{"formula": "monoclinic ScGaInBN₄", "sg": "Pm, #6", "xc": "PET-OMat-S (machine-learned potential)", "cell volume per atom [Å^3/atom]": 12}
{"formula": "orthorhombic Ti-Au compound TiAu₄", "sg": "Pnma, #62", "case": "+1.5% (001) biaxial strain", "xc": "HSE06 hybrid DFT", "cell volume per atom [Å^3/atom]": 17}
{"formula": "rhombohedral calcium lead bismuth oxide Ca₂PbBiO₆", "sg": "R3, #146", "xc": "r2SCAN meta-GGA", "cell volume per atom [Å^3/atom]": 15}
{"formula": "trigonal Sn₂PtS₃Se₃", "sg": "P3m1, #156", "case": "+0.8% (0001) biaxial strain", "xc": "MACE-MPA-0+D3(BJ) (machine-learned potential)", "cell volume per atom [Å^3/atom]": 23}